The (010) facet of Mo2W (C2/m) (4.4 Å slab) was studied in DFT (PBEsol), where its density of states within about 0.2 eV of the Fermi energy equals 1.054 states/eV per atom.
Within DFT-LDA, the (110) facet of VTiC2 (P4/mmm) (8.4 Å slab) is found to have a density of states within about 0.2 eV of the Fermi energy of 0.319 states/eV per atom.
MoWSi4 (P4/mmm) was studied in r2SCAN meta-GGA, where its density of states within about 0.2 eV of the Fermi energy equals 0.071 states/eV per atom.
Within DFT (PBEsol), the (110) facet of CoFeB (Fmmm) (5.3 Å slab) is found to have a density of states within about 0.2 eV of the Fermi energy of 0.907 states/eV per atom, a spin polarization ratio near the Fermi energy of -41.34 % and a max. atomic spin moment m_s of 2.547 Bohr magnetons.
The (11-20) facet of CoFe2Mn (P3m1) (4.9 Å slab) was studied in DFT (PBE) (remark: doubtful: the cells may differ in a second way, such as a distortion that only some of them made, so their differences needn't come from the stated change), where its density of states within about 0.2 eV of the Fermi energy equals 1.973 states/eV per atom.
The (100) facet of Sn2VSc (Pmn2_1) (4.2 Å slab) was studied in DFT-LDA, where its density of states within about 0.2 eV of the Fermi energy equals 1.015 states/eV per atom, its spin polarization ratio near the Fermi energy equals 27.62 % and its max. atomic spin moment m_s equals 2.570 Bohr magnetons.
Within DFT-LDA, the (001) surface of WMoC (P21/c) (6.0 Å film) is found to have a density of states within about 0.2 eV of the Fermi energy of 0.724 states/eV per atom.
Within DFT-LDA, a 2D sheet of SnTiSe4 (P2/m) (1L) is found to have a density of states within about 0.2 eV of the Fermi energy of 0.214 states/eV per atom.
The (001) facet of TiHfN2 (Pmmn) (18.7 Å slab) was studied in r2SCAN+SOC, where its density of states within about 0.2 eV of the Fermi energy equals 0.455 states/eV per atom.
The (11-20) facet of NiCoIrSi6 (P3m1) (3.9 Å slab) was studied in DFT-LDA, where its density of states within about 0.2 eV of the Fermi energy equals 0.427 states/eV per atom.
The (11-20) facet of TaTiCN (R3m) (7.7 Å slab) was studied in DFT (PBEsol), where its density of states within about 0.2 eV of the Fermi energy equals 0.436 states/eV per atom.
A (100) surface slab of Al3Li (~10 Å thick, outermost Al replaced by Pb) was studied in DFT (PBE), where its density of states within about 0.2 eV of the Fermi energy equals 0.393 states/eV per atom.
A 2D sheet of 2H-tantalum(IV) sulfide (P6_3/mmc) (N = 3 layers) was studied in optB88-vdW, where its density of states within about 0.2 eV of the Fermi energy equals 0.764 states/eV per atom.
Within DFT-LDA, the (010) facet of Ti2LiNaO4 (C2/m) (7.3 Å slab) is found to have a density of states within about 0.2 eV of the Fermi energy of 0.292 states/eV per atom.
Within DFT (PBE), the (10-10) facet of Ti3GaBe2 (P-3m1) (3.7 Å slab) is found to have a density of states within about 0.2 eV of the Fermi energy of 1.179 states/eV per atom.
The (010) facet of TiWSi2 (P-6m2) (5.9 Å slab) was studied in r2SCAN meta-GGA, where its density of states within about 0.2 eV of the Fermi energy equals 0.826 states/eV per atom.
The (11-20) facet of Al2CaSi2 (P-3m1) (6.2 Å slab) was studied in DFT (PBE), where its density of states within about 0.2 eV of the Fermi energy equals 0.267 states/eV per atom.
Within r2SCAN meta-GGA, the (001) facet of FeSi-type AlPt (9.7 Å slab) is found to have a density of states within about 0.2 eV of the Fermi energy of 0.275 states/eV per atom.
The (100) surface of PdPt (P4/nmm) (5.5 Å film) was studied in DFT-LDA, where its density of states within about 0.2 eV of the Fermi energy equals 2.000 states/eV per atom.
Within DFT (PBEsol), the (11-20) facet of Ti2CN (R-3m) (8.9 Å slab) is found to have a density of states within about 0.2 eV of the Fermi energy of 0.433 states/eV per atom.
Within DFT (PBEsol), the (10-11) facet of BaGe3 (P6_3/mmc) (7.7 Å slab) (remark: doubtful) is found to have a density of states within about 0.2 eV of the Fermi energy of 0.320 states/eV per atom.
Within r2SCAN meta-GGA, the (110) facet of TiZr2N3 (I4/mmm) (4.5 Å slab) is found to have a density of states within about 0.2 eV of the Fermi energy of 0.494 states/eV per atom.
Within DFT (PBEsol), the (001) surface of GaAl2As3 (Immm) (11.2 Å film) is found to have a density of states within about 0.2 eV of the Fermi energy of 0.388 states/eV per atom.
Within rev-vdW-DF2, the (100) facet of RuLaSi3 (I4mm) (4.3 Å slab) is found to have a density of states within about 0.2 eV of the Fermi energy of 0.627 states/eV per atom.
Within DFT-LDA, tin monophosphide (P-3m1) is found to have a density of states within about 0.2 eV of the Fermi energy of 0.181 states/eV per atom and an avg. Fermi velocity v_F of 4.663 10⁵ m/s.
Within r2SCAN meta-GGA, the (110) facet of copper monoselenide (F-43m) (3.8 Å slab) is found to have a density of states within about 0.2 eV of the Fermi energy of 1.024 states/eV per atom.
Within r2SCAN meta-GGA, the (001) facet of zirconium disilicide (Cmcm) (3.7 Å slab) is found to have a density of states within about 0.2 eV of the Fermi energy of 0.492 states/eV per atom.
Within DFT (PBEsol), the (100) facet of Al2Ba3Si2 (Immm) (8.5 Å slab) is found to have a density of states within about 0.2 eV of the Fermi energy of 0.846 states/eV per atom.
The (0001) facet of Co2Fe (P-3m1) (6.1 Å slab) was studied in PBE+D2, where its density of states within about 0.2 eV of the Fermi energy equals 1.075 states/eV per atom, its spin polarization ratio near the Fermi energy equals -63.02 % and its max. atomic spin moment m_s equals 2.426 Bohr magnetons.
Within r2SCAN meta-GGA, the (110) facet of NiCoGeSi (Pmm2) (6.7 Å slab) is found to have a density of states within about 0.2 eV of the Fermi energy of 0.658 states/eV per atom.
Within DFT (PBE), half-Heusler LiInSn (F-43m) (remark: doubtful) is found to have a density of states within about 0.2 eV of the Fermi energy of 0.058 states/eV per atom.
Within DFT (PBE), the (11-20) facet of Nb4C2PS (P-6m2) (8.3 Å slab) is found to have a density of states within about 0.2 eV of the Fermi energy of 0.619 states/eV per atom.